{"formula": "NbCo3Li2O8", "sg": "R-3m", "case": "-1% strain applied along the [1-100] axis", "xc": "GGA-PBE", "energy difference ΔE with respect to the unstrained lattice [meV per atom]": 0.624, "σ_uniaxial (tensile > 0) [GPa]": -1.788}
{"formula": "monoclinic Cr3Se4", "sg": "C2/m", "case": "-2% uniaxial strain along [010]", "xc": "GGA-PBE", "total magnetic moment per atom [Bohr magnetons per atom]": 1.42}